We ran PBE+SOC on inverse perovskite Ba3PbO [Pm-3m, No. 221] and found that its computed electronic band gap is 0.00 eV.
We ran r2SCAN+D4 on w-BN [P63mc] and found that its computed electronic band gap is 5.74 eV. Experimentally, BN (hexagonal, P63/mmc) has a band gap of 5.95 eV (single crystal, direct).